Calculated properties

Task: estimate the HSE06-D3(BJ)//r²SCAN+rVV10 with a CCSD(T) cluster correction result for the reaction O-Si(SiCl3)Cl2* + H2 → O-SiH(SiCl3)Cl* + HCl (co-reactant's ligand exchange; following O-H* + Si2Cl6 → O-Si(SiCl3)Cl2* + HCl; the grafted Si is bonded to one O of the surface; SiCl3 = trichlorosilyl) on α-cristobalite SiO2(101) with a single-silanol density of 4.9 nm⁻² (computational cell spanning 1.63 nm^2) (remark: r2SCAN+rVV10 missed its lab check on barriers).
Answer: activation barrier (from the adsorbed state) 2.25 eV, transition-state energy (relative to the separated reactants) 2.16 eV, reverse barrier (from the adsorbed products) 1.47 eV and overall barrier (largest rise from any state to a later one, desorption included) 2.25 eV

Q: What does r²SCAN+rVV10 give for the reaction Ge-H* + Ta(NMe2)5 → Ge-NMe2* + TaH(NMe2)4 (ligand's swap with surface hydrogen) on H-covered Ge(100)-(2×1) at 1 ML (one H per dimer atom) (1.28 nm² simulation cell) (remark: not checked against measurements; the saddle covers only part of the step)?
A: The activation barrier (from the adsorbed state) is 1.23 eV, the transition-state energy (relative to the separated reactants) is 0.39 eV, the reverse barrier (from the adsorbed products) is 0.60 eV and the overall barrier (largest rise from any state to a later one, desorption included) is 1.33 eV.